Formula; Symmetry; Theory; Formation energy [eV per atom]
bismuth niobate (BiNbO4); C2/c; SevenNet-l3i5 (machine-learned potential); -2.05